Computed values

Crystal & Space group & Theory & Unscreened Drude plasma energy [eV] & Smallest eigenvalue of the unscreened plasma frequency tensor [eV] & Lowest plasmon energy ħω_pl [eV] & Solar-weighted absorptance of an optically thick sample [%] & Luminous transmittance T$_{lum}$ for a 10 nm thin film [%] & Spectral extent of optical hyperbolicity [eV] \\
\hline
hafnium gallium antimonide Hf$_{5}$Ga$_{2}$Sb & #140 & r2SCAN meta-GGA & 2.93 & 2.33 & 17.28 & 48 & 31 & 0.00 \\